Computed values

dissociation of adsorbed AlF2 into adsorbed AlF and an adsorbed F atom on Al-terminated γ-TiAl(110) | rev-vdW-DF2 (remark: this method puts whole depositions too far uphill) | reaction energy with each species adsorbed separately 0.42 eV